Simulation summary

We ran PW91 on zincblende MgSe (remark: doubtful: it includes the strain energy of another functional's geometry) and found that its energy relative to the rock-salt phase is -15.40 meV atom⁻¹.